Computed values

| Crystal | Space group | System | Functional | Surface energy [J/m2] |
|---|---|---|---|---|
| NbW₂SiGe₅(010) slab | Cm | film 7.0 angstroms in thickness | GGA-PBEsol | 2.0 |